Computed values

crystal	symmetry	system	theory	remark	result
skutterudite LaRu₄P₁₂	-	neutral native ruthenium interstitial, 34-atom cell, from the pure elements	BLYP	doubtful: it includes the strain energy of another functional's geometry	E_form 2.92 eV
ordered Sc₀.₇₅Al₀.₂₅N	Pmmm, No. 47	neutral aluminum antisite on the scandium site (site 2 of 2), under +0.75% of biaxial strain in the (100) plane ({110} on the underlying cubic axes), 32-atom cell	HSE	-	theoretical largest energy gap near the Fermi level 1.496 eV; theoretical energy separation between the highest filled and lowest empty states 1.496 eV